First-principles data

r2SCAN+rVV10 run on bare (0001)-oriented Ru, band of the antisymmetric stretch of H bonded to B and Ru (mixed with the symmetric stretch of H bonded to B and Ru; the lower in wavenumber of 2 such; one mode per cell) at the reacting site after the step BH3 → BH2* + H*, 1.0 nm² cell (remark: such values missed their lab check in r2SCAN+rVV10; the product may have lower forms) finished: harmonic vibrational wavenumber ν̃ = 823 cm^-1, harmonic frequency of the deuterated isotopologue (D replacing H) = 620 cm^-1